Calculated properties

- orthorhombic Na2LiAlSb2 (#72): r²SCAN+rVV10 formation energy -0.6 eV per atom
- rhombohedral Ta5Nb2Ni6 (#166): r2SCAN formation energy -0.3 eV per atom
- triclinic Cu2NiTaO6 (#1): r²SCAN+U formation energy -1.6 eV per atom
- tetragonal EuPd2Bi2 (#129): r²SCAN+rVV10 formation energy -0.6 eV per atom
- cubic Pd3Cu3B (#227): r2SCAN formation energy -0.2 eV per atom
- triclinic C11H15CuN3O5 (#2): r²SCAN+rVV10 formation energy -0.4 eV per atom
- monoclinic Ac4AsSe2S (#10): r²SCAN+rVV10 formation energy -2.1 eV per atom
- Fe2AlO4 (I-4m2): r²SCAN+U formation energy -2.2 eV per atom
- rhombohedral Ti8Nb6Al (#148): r2SCAN formation energy 0.0 eV per atom
- trigonal Cs3NaMn2I9 (#164): r²SCAN+U+rVV10 formation energy -1.2 eV per atom
- orthorhombic Cs2CrBr2Cl4 (#69): r²SCAN+U+rVV10 formation energy -1.6 eV per atom
- monoclinic LuBiCl6 (#5): r²SCAN+rVV10 formation energy -1.9 eV per atom
- Sc4OsGa3 (P4/mmm): r2SCAN formation energy -0.7 eV per atom
- tetragonal LaAgSbH (#129): r2SCAN formation energy -0.8 eV per atom
- hexagonal MnNb3Se8 (#187): r²SCAN+rVV10 formation energy -0.9 eV per atom
- La5ON4 (Immm): r2SCAN formation energy -1.9 eV per atom
- tetragonal W8Mn (#139): r2SCAN formation energy 0.1 eV per atom
- tetragonal Pt12AuSb3 (#123): r2SCAN formation energy -0.1 eV per atom
- rhombohedral Sc3Hf3NbN8 (#166): r2SCAN formation energy -1.9 eV per atom
- monoclinic C5H6CoO4 (#13): r²SCAN+rVV10 formation energy -0.6 eV per atom
- tetragonal Rb3PdH5 (#127): r2SCAN formation energy -0.3 eV per atom
- orthorhombic ScPtGaGe (#38): r2SCAN formation energy -0.8 eV per atom
- trigonal KPuVBr6 (#163): r²SCAN+U+rVV10 formation energy -1.7 eV per atom
- rhombohedral NaScTe2 (#166): r²SCAN+rVV10 formation energy -1.4 eV per atom
- rhombohedral Ba2PdGe (#160): r²SCAN+rVV10 formation energy -0.6 eV per atom
- TlNp2F8 (C2/m): r2SCAN formation energy -3.7 eV per atom
- rhombohedral CdSn2Br6 (#166): r²SCAN+rVV10 formation energy -0.9 eV per atom
- monoclinic Ca4Ni3CoSi8O24 (#3): r²SCAN+U formation energy -2.9 eV per atom
- tetragonal LaTiSi (#129): r2SCAN formation energy -0.6 eV per atom
- monoclinic In3CrZr3S8 (#11): r2SCAN formation energy -1.2 eV per atom
- rhombohedral K2InGaF6 (#148): r2SCAN formation energy -2.8 eV per atom
- rhombohedral Mg2Pd4AuSb (#166): r2SCAN formation energy -0.6 eV per atom